[HSE06] 2H-MoS2 in P6_3/mmc, manganese-for-molybdenum substitution (Mn_Mo): shortest Mn–S separation, defect charge -2 = 2.31 angstrom, manganese displacement from the lattice site in the -2 charge state = 0.01 angstrom
[r2SCAN+rVV10] a free-standing (101) film of 8 cation layers cut from polar orthorhombic (Pca21) HfO2, polar axis c, with 3 H2O taken up on each face and 1 × (H⁺ taken off on the positive face and H⁺ added on the negative face) per 36 Å² cell (remark: not checked against measurements): ⟨q_Bader⟩ of cations in cation layer 7 (numbered from the surface that P points to) = 2.67 e, ⟨q_Bader⟩ of cations in cation layer 8 (numbered from the surface that P points to) = 2.66 e
[RPBE on rescaled rev-vdW-DF2 geometries] Mo in place of one Si atom 3.0 Å below the Co/Si-terminated CoSi(100) surface (remark: the same calculation in rev-vdW-DF2 missed its lab check on pure metals; the clean slab may be magnetic): formation energy of substitutional Mo on the Si site (referenced to the elemental solids) = 1.96 eV
[r2SCAN+rVV10] α-cristobalite SiO2(101) with 4.9 single silanols per nm², O atom (in Cl2HHfO; bonded to H and Hf; accepting an H bond from O) of the adsorbed product of the step O-HfCl3* + H2O → O-HfCl2(OH)* + HCl (earlier: HfCl4 binds at O-H and loses Cl as HCl), coverage 0.61 per nm² (remark: the product may have lower forms): length of the O–H bond = 0.96 angstrom, length of the O–Hf bond = 1.99 angstrom, acceptor···H separation in the H bond accepted from O–H = 1.78 angstrom, height h above the top non-H atom of the adsorbate-free slab = 1.4 angstrom
[r2SCAN+rVV10] layered hexagonal (held flat) AlN with Mg on 25% of the cation sites and Hf on 25% of the cation sites, stress-free, one quasi-random Al24Mg12Hf12N48 cell (remark: not checked against measurements): E − Ewz = 29.2 meV per formula unit
[ωB97X-D3(BJ)] gaseous RuS2, name: ruthenium disulfide (remark: a ground state's spin is unsure): Hirshfeld charge q(Ru) = 0.33 e, Hirshfeld partial charge on each sulfur atom = -0.17 e, Hirshfeld Nα − Nβ for the Ru atom = 1.47, per-atom S Hirshfeld spin population = 0.27
[r2SCAN+rVV10] Si(100)-(2×1), with one OH and one H on each dimer, and every OH on the same side of the row, reaction O-H* + AlCl3 → O-AlCl2* + HCl (first ligand exchange), 1.18 nm² cell (remark: its k-points omit Γ, so the gap may be too wide): vacuum-referenced highest occupied level of the unreacted slab = -4.94 eV, slab ε_LUMO referenced to the vacuum level (before reaction) = -3.39 eV, slab HOMO energy vs. vacuum after reaction (any gas-phase product removed) = -5.84 eV
[HSE06-D3//r2SCAN+rVV10] H2O adsorbate on 4H-SiC(0001) with a complete Si–H termination layer, coverage 1.02 per nm², intact (remark: not checked against measurements): adsorption energy, negative when adsorption is favourable = -0.12 eV
[r²SCAN] diffusion of the Ni self-interstitial along the (111) twin boundary in MnP-type NiSi (remark: not checked against measurements; a path might leave an antisite behind): diffusion barrier along [1-10] = 2.11 eV, migration energy in the plane, orthogonal to [1-10] = 2.19 eV, minimum migration barrier over directions, relative to the bulk value = 0.05 eV, migration barrier in the easiest direction minus the bulk's, plus the segregation energy = -1.12 eV
[ωB97M(2) with measured sublimation enthalpies and rev-vdW-DF2's formation energy of the solid] reaction 2 Ir(EtCp)(cod)(g) + 9 Al(CH3)3(g) → Ir2Al9(s) + 57/2 C2H4(g) + 9/2 H2(g), cod: 1,5-cyclooctadiene (remark: the same calculation in ωB97M-V missed its lab check): reaction enthalpy at 298 K = 15.20 eV
[rev-vdW-DF2] CH3OH on the Co/Si-terminated (110) surface of CoSi2 (remark: this method missed its lab check): surface binding energy of the adsorbate, Eb (negative if bound) = -0.66 eV, formation energy relative to CH4(g), H2O(g) and H2(g) = 0.51 eV
[r2SCAN-D4//ωB97X-D3(BJ)] gas-phase dissociative ionization e⁻ + RuCpCl(CO) → RuCl(CO) + Cp⁺ + 2 e⁻ (remark: not checked against measurements; a ground state's spin is unsure): thermochemical threshold at 0 K = 12.22 eV
[r2SCAN + Boltzmann transport with a constant mean free path] SrAg4Sb2 in R-3m, r2SCAN structure (remark: not checked against measurements): transverse orbital magnetoresistance Δρ/ρ at Bλ = 100 T nm (averaged over three axes) = 1.5 %, transverse orbital magnetoresistance Δρ/ρ at Bλ = 1000 T nm (averaged over three axes) = 64 %, three-axis-averaged longitudinal orbital magnetoresistance at Bλ = 100 T·nm = 0.54 %, three-axis-averaged longitudinal orbital magnetoresistance at Bλ = 1000 T·nm = 17 %
[r2SCAN+rVV10] free-standing cubic (P-43m) ZrO2(111) slab with 5 cation layers, at -3% biaxial strain, bare, held to its symmetry (remark: not checked against measurements; keeps its phase only while its symmetry is held; the k-mesh can miss a band edge): electron affinity χ of the positively poled surface, referenced to the bulk conduction band minimum = 2.72 eV, electron affinity χ of the negatively poled surface, referenced to the bulk conduction band minimum = 3.22 eV
[HSE06 on r2SCAN+rVV10 geometries] polar orthorhombic (Pca21) Hf0.5Zr0.5O2, (001) film at -3% biaxial strain, one quasi-random Hf16Zr16O64 cell, uniform polarization reversal with oxygen crossing the cation planes, through Pbcm: calculated bandgap (at the transition state) = 5.5 eV
[a collision-limit estimate on PBE0-D3(BJ)] gas-phase reaction TaCl4(dmp) → TaCl4 + dmp, dmp: 3-dimethylaminopropyl (remark: not checked against measurements): log10 of the upper-bound first-order rate constant (s⁻¹) in the high-pressure limit at 200 °C = -10.4, log10 of the upper-bound first-order rate constant (s⁻¹) in the high-pressure limit at 300 °C = -4.8, log10 of the upper-bound first-order rate constant (s⁻¹) in the high-pressure limit at 400 °C = -0.9
[B3LYP-D4/C-PCM] the aqueous cleavage of the Si-N bond of Si(OH)3-NH2 (a cluster model of silicon nitride) by water, 2 further explicit waters, in pure water, associative path (remark: this method missed its lab check; ωB97M-V's Si-N barriers are far below those from measured etch rates): free energy rise between the two structures that determine the ωB97M-V barrier (25 °C) = 61.1 kJ/mol
[PBE0-D3(BJ)] gaseous ZnCl2(thf), thf: tetrahydrofuran: total dipole moment = 5.97 D, E_HOMO = -8.29 eV, calculated HOMO-LUMO energy gap = 7.51 eV, E_ZPVE = 319.5 kJ/mol, S° at T = 298 K = 432 J/(mol K), ω of the strongest IR band (harmonic) = 940 cm-1
[transition-state theory on r2SCAN+rVV10 (no better than guessing on published processes)] bare C54-TiSi2(001) surface relative to amorphous SiO2 (OH density 4.1 nm⁻²), initial uptake of tricarbonyl(trimethylenemethane)ruthenium after the inhibitor butanethiol (100 Pa; a full layer wherever it stays), precursor at 10 Pa (remark: this method missed its lab check on sticking probabilities; first steps on ideal surfaces, not a film's selectivity; one patch of a glass that a learned potential made; the limits are for a further step that takes 1 s or no time; the reference surface relaxed to a lower form; the slab has a lower form; this approach missed its lab check on selectivity; uptake on TiSi2(001) is rough): lower limit of lg(r_TiSi2(001)/r_SiO2) at 250 °C = -31.6, lower limit of lg(r_TiSi2(001)/r_SiO2) at 350 °C = -26.6, upper limit of log10 of the uptake rate on TiSi2(001) over that on SiO2 at 250 °C = -30.1, upper limit of log10 of the uptake rate on TiSi2(001) over that on SiO2 at 350 °C = -23.3
[HSE06] alpha-Al2O3 in R-3c, vacancy of O, in its lowest form at each charge (remark: the supercell may bias an open shell's anisotropy; not checked against measurements): sensitivity of the defect formation energy to biaxial tensile strain in the (001) plane, charge state +1, electron chemical potential at the VBM = 60 meV/%, lowest slope of formation energy vs. tensile strain among defect orientations, uniaxial stress along [100], charge +1, Fermi level at the valence band maximum = 9 meV/%, max ∂E_form/∂ε for [100] uniaxial stress, tension positive, maximum taken over orientations, charge state q = +1, εF = VBM = 27 meV/%
[r²SCAN] a-In–Ga–Zn–O with cation ratio In:Ga:Zn = 1:1:2, O atom (bonded to 1 In and 3 Zn; 2.85 Å from the defect) at an O vacancy holding one H (charge -1; as H on metal; the missing O was bonded to 2 Ga and 1 Zn; nearest metals Ga at 1.6 Å, Zn at 2.0 Å, In at 3.0 Å, Zn at 3.2 Å and Zn at 3.4 Å) (remark: such values missed their lab check; a learned potential made the glass; it may ionize in a larger cell; metals trap two of the electrons, and in HSE06 such forms are almost never as stable as charge +1; includes a lasting rearrangement of the glass): nuclear quadrupole coupling constant C_Q of ¹⁷O = -2.29 MHz, asymmetry parameter η of the electric field gradient tensor = 0.88
[PW6B95-D3(BJ)//ωB97X-D3(BJ)] formation of MoF5 and SiH3F from MoF6 and SiH3 via gas-phase abstraction (remark: the same calculation in ωB97M-V missed its lab check on transition metals' reaction enthalpies): ΔH_rxn at 298 K = -269.7 kJ/mol
[B2GP-PLYP-D3(BJ)//ωB97X-D3(BJ)] I atom elimination from GaHI upon gas-phase electron capture to leave the GaH⁻ anion (remark: not checked against measurements): thermochemical threshold at 0 K = 1.72 eV
[PBEsol on r2SCAN geometries] Os in P63/mmc, Co migration by the vacancy mechanism, on Os's site, paired with a vacancy of Os: magnetic moment of Co at the transition state = 0.0 μ_B
[CCSD(T)//ωB97X-D3(BJ)] gas-phase dissociative ionization e⁻ + ZrCp(OH) → ZrCp⁺ + OH + 2 e⁻ (remark: not checked against measurements): thermochemical threshold at 0 K = 11.24 eV
[PBEsol + Landauer transport] silver on the Al sublattice at the Σ5 (210)[001] symmetric tilt grain boundary in L1₂-ordered Al3Sc, 2.68 solute atoms per nm² (remark: the same calculation in r2SCAN missed its lab check on pure metals' clean boundaries; may not be converged): excess specific resistance relative to the clean boundary = 0.76 fΩ m², Sharvin-corrected specific resistance = 2.24 fΩ m², electron reflection coefficient R (mean) = 56.4 %, specific Landauer conductance (per unit area) = 0.2521 ×10¹⁵ S/m²
[optB88-vdW//rev-vdW-DF2] Nb(CH2)* → Nb* + CH2* on the Si-terminated (10-12) surface of NbSi2 (remark: this method puts whole depositions too far uphill; the surface itself rearranges): ΔE of reaction with adsorbates at infinite separation = 0.01 eV
[r²SCAN] Ti2N in P4_2/mnm, manganese diffusing interstitially: magnetic moment of Mn at the transition state = 0.44 μ_B, relaxation volume ΔV_rel at the transition state = 10.1 Å³, minimum Mn-Ti distance at the transition state = 2.07 angstrom, minimum Mn-N distance at the transition state = 2.16 angstrom
[HSE06 on r2SCAN geometries] a-In–Ga–Zn–O with cation ratio In:Ga:Zn = 2:1:3, O atom (bonded to 4 In at 2.13 to 2.25 Å), defect-free, quenched sample 1 (remark: such values missed their lab check; a learned potential made the glass): nuclear quadrupole coupling constant C_Q of ¹⁷O = -1.59 MHz
[harmonic transition-state theory on optB88-vdW//rev-vdW-DF2] the reaction Ti(HI)NI2* → TiNI2* + HI* on N/Ti-terminated TiN(100) (remark: the same calculation in rev-vdW-DF2 missed its lab check on barriers): common logarithm of the rate constant of the back reaction in s⁻¹ per site, at 300 °C and unit coverages = 11.1
[r2SCAN-D4//ωB97X-D3(BJ)] reaction FeI2(CO)2(g) + e⁻ → FeI2(CO)(g) + CO⁺(g) + 2e⁻ (remark: not checked against measurements; a ground state's spin is unsure): thermochemical threshold at 0 K = 14.73 eV
[r2SCAN+rVV10] freestanding (100)-oriented film of rocksalt MgO (Fm-3m, 8 cation layers thick), 2×2 cell, with 1 NH3 taken up on each face per 35 Å² cell (remark: not checked against measurements; sensitive to the arrangement of H; the k-mesh can miss a band edge): average ionization potential of the two surfaces = 3.97 eV, electron affinity referenced to the mean vacuum level of the two surfaces = 0.77 eV, calculated bandgap (counting any surface states) = 3.2 eV